DFT results

optPBE-vdW gives CsRbCd8P4Bi2 [C2/m] (remark: doubtful: it includes the strain energy of another functional's geometry) a ΔH_mix relative to RbCd4P2Bi (R-3m) and CsCd4P2Bi (R-3m) of 1.889 meV per atom.